Calculated properties

Task: estimate the HSE06 on r²SCAN geometries result for a Zn atom (bonded to 5 O; to 4 O without the defect; 2.71 Å from the defect) at interstitial H (charge +1; as a hydroxyl; nearest metals Zn at 2.2 Å, Zn at 2.4 Å, Zn at 2.7 Å, In at 2.7 Å and In at 2.9 Å) in amorphous InGaZnO$_{4}$ (a-InGaZnO$_{4}$) (remark: such values missed their lab check; a learned potential made the glass).
Answer: quadrupole coupling C_Q of ⁶⁷Zn -13.4 MHz

Task: estimate the rev-vdW-DF2 result for the dissociation of adsorbed NbBr into adsorbed Nb and Br on Si-terminated NbSi$_{2}$(10$\bar{1}$2).
Answer: Nb-Br distance in the transition state (breaking bond) 3.50 Å, magnitude of the transition state's imaginary frequency (rigid slab) 78 cm-1, net Bader charge on the adsorbate in the transition state 0.16 e and zero-point correction to the forward barrier -0.01 eV

Q: What does rev-vdW-DF2 on r²SCAN+rVV10 geometries give for one Ga atom on substrate-free monolayer 1H-MoS$_{2}$ with one vacant Mo site (remark: the same calculation in r2SCAN+rVV10 missed its lab check)?
A: The binding energy (at its deepest site, against the free atom, positive if bound) is 4.90 eV and the energy relative to an adatom on the pristine sheet (at its deepest site) is -3.59 eV.

Task: estimate the r²SCAN-D4//ωB97X-D3(BJ) result for the gas-phase dissociative electron attachment e⁻ + tBuCOOH → (CH3)2CC(O)OH⁻ + CH3 (parent molecule: pivalic acid) (remark: not checked against measurements).
Answer: thermochemical threshold energy at 0 K 1.69 eV

Q: What does r²SCAN+rVV10 give for 4-atom cobalt cluster on the (111) surface of copper (lowest-energy 3D or upright configuration)?
A: The shortest Co-Co distance within the cluster is 2.30 Å, the shortest distance to a surface Cu atom is 2.42 Å, the net Bader charge on the cluster is 0.47 e, the net Hirshfeld spin moment on the cluster is 8.6 μB and the adhesion energy against the free cluster frozen in this shape (positive if bound) is 6.73 eV.

Task: estimate the ωB97M-V//ωB97X-D3(BJ) result for the gas-phase electron-impact dissociative ionization MgH + e⁻ → Mg⁺ + H + 2e⁻ (remark: not checked against measurements).
Answer: thermochemical threshold energy at 0 K 8.85 eV

Q: What does r²SCAN+rVV10 give for an adatom of Pd on free-standing monolayer 2H-MoTe2?
A: The most stable charge with Fermi level in mid gap is 0.00 e.

Task: estimate the scalar-relativistic CCSD(T) result for a pair of neutral Mo and Re atoms in vacuum (lowest electronic state obtained, classical binary collision, repulsive part of the potential only, energy in the centre-of-mass frame) (remark: not checked against measurements).
Answer: momentum-transfer cross section (at 100 eV) 4.67 Å², momentum-transfer cross section (at 300 eV) 3.21 Å², momentum-transfer cross section (at 1000 eV) 1.93 Å² and momentum-transfer cross section (at 3000 eV) 1.08 Å²

Task: estimate the PBEsol result for (111) cleavage of Co (Fm$\bar{3}$m, No. 225) (interlayer spacing 2.00 Å at the cleavage plane).
Answer: traction (at a rigid opening of 1.05 Å) 26.6 GPa, traction (at a rigid opening of 1.4 Å) 17.7 GPa, traction (at a rigid opening of 1.9 Å) 8.98 GPa, traction (at a rigid opening of 2.6 Å) 2.88 GPa and traction (at a rigid opening of 3.6 Å) 0.35 GPa

Task: estimate the r2SCAN result for a defect pair of an As dopant on a Te site and a H interstitial (As$_{\mathrm{Te}}$–H$_{\mathrm{i}}$) in zinc blende CdTe (charge 0, C3v symmetry, atom: the defect's H, with 1 As and 1 Cd as neighbours).
Answer: on-site force constant (stiffest axis, with all other atoms held) 15.6 eV/Å², on-site force constant (middle axis, with all other atoms held) 0.66 eV/Å², on-site force constant (softest axis, with all other atoms held) 0.65 eV/Å² and harmonic zero-point energy with H less that with D 52 meV

Task: estimate the LAK ΔSCF on r²SCAN geometries result for a Zn atom (with a share of the trapped electrons; neighbours O at 1.93, 1.95 and 2.02 Å; nearest metal In at 2.64 Å; 2.88 Å from the defect) at interstitial H (charge -1; as a hydroxyl; nearest metals Zn at 2.4 Å, Zn at 2.6 Å, Zn at 2.7 Å, Zn at 2.7 Å and Zn at 2.9 Å) in amorphous indium zinc oxide with an atomic In:Zn ratio of 1:1 (remark: not checked against measurements; a learned potential made the glass; it may ionize in a larger cell; metals trap two of the electrons, and in HSE06 such forms are almost never as stable as charge +1; includes a lasting rearrangement of the glass; without the cell's charged background, about 0.2 eV higher per unit of positive charge).
Answer: core-level Zn 2p binding-energy shift (relative to its element's mean in the defect-free film) -0.47 eV

Task: estimate the harmonic transition-state theory on optB88-vdW//rev-vdW-DF2 result for the surface reaction CH$_{3}$C(CH)OH_ads → CH$_{3}$C(C)OH_ads + H_ads on single-crystal Ir(211) (remark: the same calculation in rev-vdW-DF2 missed its lab check on barriers).
Answer: log10 of the forward rate constant in s⁻¹ (200 °C) 5.0, log10 of the forward rate constant in s⁻¹ (300 °C) 6.3, log10 of the forward rate constant in s⁻¹ (400 °C) 7.3 and log10 of the backward rate constant in s⁻¹ (300 °C, per site at unit coverages) 3.6